DFT results

formula; symmetry; theory; remark; net magnetic moment μ [μB/atom]
diantimony trisulfide; No. 166; HSE06+D3; -; 0.00
Ni9Al6Si10; R-3m; r²SCAN; -; 0.00
Mg24Ti5RuN24; No. 1; r²SCANh; -; 0.00
Cu7InAl6O14; P63/m; r²SCAN; -; 0.00
Hf3Os2AuBi; No. 139; r²SCAN; -; 0.00
Ho2W3O12; No. 167; r²SCAN; 4f moments left out; 0.00
MnCo6B3; No. 186; r²SCAN; -; 1.12
SrY2Te4; I-42d; r²SCAN+rVV10; -; 0.00
Cu16CdBe7SnSi7Te32; No. 111; HSEsol; -; 0.00
BaZr2As; No. 63; r²SCAN; the magnetic order is undecided; 0.11
Ru2ZrAl; No. 225; r²SCAN; -; 0.00
Ta21Se4S3; Cm; r²SCAN; -; 0.00